DFT results

Formula  System  Functional  Remark  E_CBM - E(0/2−) [eV]
interstitial oxygen in low-density amorphous InGaZnO4 (5.53 g/cm³)  at a site where it rests at charge 0 as a peroxide ion, with O bonded to In at 2.29 Å, In at 2.29 Å, and O bonded to In at 2.12 Å, In at 2.22 Å, In at 2.31 Å  HSE06 (relaxed in HSE06)  a learned potential made the glass; not checked against measurements, and a related check on crystals missed; the RPA puts such levels lower in energy; one site in one model  1.24